Calculated properties

2H-WSe2, strained +4.5% in shear between [11-20] and [0001] by GFN1-xTB (tight binding) (remark: doubtful: it relaxed to a cell whose proportions differ from the given one's by over 8%) → energy relative to the unstrained cell 1.882 meV/atom, shear stress 0.661 GPa
15R-SiC, +1.6% uniaxial strain parallel to [11-20] by SevenNet-l3i5 (machine-learned potential) → energy relative to the unstrained cell 2.710 meV/atom, uniaxial stress, positive in tension 5.197 GPa
In2AlCo6Hf3 [#71] by PBEsol → energy of mixing from HfCo2Al and HfCo2In in the Fm-3m structure 1.751 meV/atom, Poisson's ratio (Hill average) 0.287, longitudinal speed of sound in a polycrystal 5.134 km/s, transverse speed of sound in a polycrystal 2.804 km/s, elastic Debye temperature 385.0 K
InSc4YN6 [#47] by r2SCAN → volume 12.2 Å³ per atom